Simulation summary

With HSE06, we obtain for K3SbTe3 (P213) a theoretical direct band gap of 2.39 eV and a theoretical Eg^SOC of 2.18 eV. Calculations on Al27AsP26 (F-43m) with B3LYP yield a theoretical Eg^SOC of 2.94 eV, a calculated density of 2.35 g/cm3 and a signed distance to the hull of all other phases (positive above) of 2 meV per atom. With r²SCAN, we obtain for the (10-11) surface of Ag3In2 (P-3m1) a γ_surf of 0.76 J/m2. Calculations on the (001) surface of CuGe2As3 (Cc) with RPBE yield a H adsorption energy (RPBE) of -0.42 eV, a RPBE adsorption energy of CH3 of 0.17 eV and a ΔE(*H) − ΔE(*CH3) (GGA-RPBE) of -0.59 eV. With r²SCAN, we obtain for the (210) surface of GdPdIn (Pnma) a work function of 3.65 eV. With derived from a search for surface states (r2SCAN), we obtain for SrTeO3 (P21/m) a fraction of the bulk semilocal band gap retained at the surface of 98 %. With HSE06, we obtain for Mg2Sn2Sb3P (C2) a theoretical band gap of 1.10 eV. Calculations on KSc4Te6 (Cmcm) with r2SCAN+rVV10 yield a cell volume per atom of 29.3 Å³ per atom. Calculations on InAlSb2 (P-4m2) with HSE06 yield a formation energy per atom of -0.25 eV/atom. With BEEF-vdW against the same structure relaxed again, we obtain for VTe2 (C2/m) (compare: structure) (remark: relaxed again to a c axis 7% longer than its try's) a ΔE(BEEF-vdW) vs. the trial's reported lower-lying structure of -1 meV per atom. With r²SCAN, we obtain for Bi7TaSi8O28 (P1) a calculated density of 6.33 g/cm3, a signed distance to the hull of all other phases (positive above) of 98 meV per atom and a cohesive energy of 5.51 eV/atom. With G0W0 from r2SCAN, we obtain for Ge2SeS (P21/m) a theoretical Eg,dir − Eg (G0W0, no excitonic effects) of 0.00 eV.